Computed values

CAM-B3LYP run on cesium rubidium tin oxide (CsRbSn2O3) [R-3m, #166], phosphorus at the oxygen position, sublattice concentration 1/12 (remark: doubtful) finished: computed largest spacing between adjacent energy levels near the Fermi level = 3.179 eV, computed HOMO-LUMO energy gap ΔE_HL = 3.179 eV, total magnetic moment per cell = 1 μ_B
BLYP run on intermetallic NbVW2 [F-43m, #216], neutral antisite niobium on the tungsten sublattice (next to 4 V and 4 W), 32-atom simulation cell, with respect to the elemental phases (remark: doubtful: it includes the strain energy of another functional's geometry) finished: E_form = 0.42 eV
HSE run on Gd3CuSnS7 [P63], neutral Gd vacancy, 24-atom cell finished: computed largest spacing between adjacent energy levels near the Fermi level = 2.014 eV, computed HOMO-LUMO energy gap ΔE_HL = 0.138 eV, total magnetic moment per cell = 34 μ_B, highest spin magnetic moment among all atomic sites = 6.873 μ_B
PET-OMat-S (machine-learned potential) run on SnIn2GeTe4 [P2/m, #10], antimony at the germanium position, sublattice concentration 1/4 finished: ΔE_sub = -0.04 eV
GGA-PBEsol run on RuRhAlSi [F-43m], neutral Ru-on-Al antisite, 32-atom cell finished: density of states N(E) averaged over approximately E_F ± 0.4 eV = 0.496 states/eV per atom
PET-OMat-S (machine-learned potential) run on NiB [Pnma], (010) surface, 8.9 Å film finished: surface energy σ = 2.46 J/m2
rSCAN run on In2Ti4CO [P-3m1, #164] finished: density of states N(E) averaged over approximately E_F ± 0.4 eV = 0.533 states/eV per atom
vdW-DF-C09 run on intermetallic YScAg4 [P4/mmm, #123], hafnium at the yttrium position, sublattice concentration 1/4 finished: density of states N(E) averaged over approximately E_F ± 0.4 eV = 0.423 states/eV per atom
HSE run on VTa3NbC5 [R3m], neutral Ta vacancy (site 2 of 3), 40-atom cell, from the pure elements (remark: doubtful: it includes the strain energy of another functional's geometry) finished: E_form = 4.62 eV
OFR2 run on rhodium antimonide (Rh2Sb) [Pnma, #62], neutral antimony vacancy, Rh-rich limit, 24-atom supercell (remark: doubtful: it includes the strain energy of another functional's geometry) finished: E_form = 2.61 eV
GGA-PBEsol run on Sc2CF2 MXene [P-3m1] finished: G_Hill = 42.93 GPa, isotropic Young's modulus in the Voigt–Reuss–Hill (VRH) scheme = 100.8 GPa, elastic stiffness coefficient c11 = 254.9 GPa, elastic stiffness coefficient c12 = 61.66 GPa, elastic stiffness coefficient c13 = 22.61 GPa, elastic stiffness coefficient c33 = 20.45 GPa
rev-vdW-DF2 run on Ta2CdBr6 [C2/m] finished: density of states N(E) averaged over approximately E_F ± 0.4 eV = 0.337 states/eV per atom
HISS+SOC run on ZnAl2O4 spinel [Fd-3m], Se substituting for Zn, 25% Se finished: computed largest spacing between adjacent energy levels near the Fermi level = 4.133 eV, computed HOMO-LUMO energy gap ΔE_HL = 4.133 eV
r²SCAN run on intermetallic Ta4Pt4AlIn3 [P-43m, #215] finished: electron effective mass m* = 0.24 m_0
GGA-PBEsol run on Al2InAsSb2 [P1, #1], neutral interstitial oxygen atom, supercell size: 48 atoms finished: computed largest spacing between adjacent energy levels near the Fermi level = 0.349 eV, computed HOMO-LUMO energy gap ΔE_HL = 0.000 eV
r²SCAN run on intermetallic Ir4Co2Ru3 [Immm, #71] finished: density of states N(E) averaged over approximately E_F ± 0.4 eV = 0.985 states/eV per atom
r²SCAN run on cesium titanium telluride (CsTiTe2) [C2/c, #15], (001) surface plane, 11.8 Å thick film finished: net magnetization = 0.25 Bohr magnetons per atom
r²SCAN+D3(BJ) run on Ga7P6As [Cm, #8], neutral phosphorus vacancy (site 6 of 6), 28-atom simulation cell, with respect to the elemental phases (remark: doubtful: it includes the strain energy of another functional's geometry) finished: E_form = 3.78 eV
r²SCAN+D3(BJ) run on cesium calcium cadmium oxide (Cs2CaCd2O4) [C2/m, #12], fluorine at the oxygen position (6-fold site), sublattice concentration 1/12 finished: ΔE_sub = -1.06 eV
r²SCAN run on Cd4SSe2Te [I-42m], I substituting for Se, 1 in 8 finished: computed largest spacing between adjacent energy levels near the Fermi level = 1.074 eV, computed HOMO-LUMO energy gap ΔE_HL = 0.000 eV
DFT-LDA run on intermetallic RuRhCoAl(11-20) [P3m1, #156], 4.1 Å thick film finished: density of states N(E) averaged over approximately E_F ± 0.2 eV = 1.618 states/eV per atom, spin polarization near the Fermi level = -23.85 %, highest spin magnetic moment among all atomic sites = 1.844 μ_B
HSE03 run on lanthanum copper iridium germanide (LaCuIrGe2) [I-4m2, #119], rhodium at the iridium position, sublattice concentration 1/5 finished: density of states N(E) averaged over approximately E_F ± 0.4 eV = 0.518 states/eV per atom
vdW-DF2 run on Ga4TeSe3 [P21/m, #11], neutral gallium interstitial, 32-atom simulation cell, with respect to the elemental phases (remark: doubtful: it includes the strain energy of another functional's geometry) finished: E_form = 1.61 eV
GGA-PBEsol run on zinc tin sulfide (Zn2SnS4) [P-42m, #111] finished: hole effective mass m_h* harmonically averaged over directions = 0.425 m_0, median ħω of optical transitions = 5.460 eV